Simulation summary

compound	space group	case	functional	remark	isotropic ⁶⁹Ga hyperfine coupling a [MHz]	axial ⁶⁹Ga hyperfine coupling b (A∥ = a + 2b) [MHz]
zinc blende GaAs	-	antisite As on the Ga sublattice neighboring O incorporated on the As sublattice, charge 0, spin 1/2, about C3v symmetry, nucleus: Ga with 4 As at 2.45 to 2.49 Å, 6.82 Å from the atom with the most spin, mean of 6 alike	PBEsol on HSE06 geometries	this charge is never the stable one; the cell is far too small for this state; the isotropic part lacks core polarization	105	1.58
wurtzite GaN	P63mc	Li on Ga's site next to Si on Ga's site, charge 0, spin 1/2, about Cs symmetry, nucleus: Ga with 4 N at 1.93 to 1.96 Å, 1.94 Å from the atom with the most spin, mean of 2 alike	HSE06	the isotropic part lacks core polarization	-94.3	0.41
beta-Ga2O3	No. 12	Sb incorporated on the Ga sublattice, charge +1, spin 1/2, on the Ga site with 6 O at a mean 2.00 Å, about Cs symmetry, nucleus: Ga with 4 O at 1.82 to 1.89 Å, 3.51 Å from the atom with the most spin, mean of 3 alike	DD-PBE0 on HSE06 geometries	this charge is never the stable one; the isotropic part lacks core polarization	25.2	1.31
zinc-blende GaP	F-43m	Pt on Ga's site, charge -2, spin 1/2, about Cs symmetry, nucleus: Ga with 4 P at 2.32 to 2.38 Å, 3.72 Å from the atom with the most spin, mean of 3 alike	r2SCAN on HSE06 geometries	the isotropic part lacks core polarization; in a test radical the isotropic part was over 25% off the all-electron value	119	5.64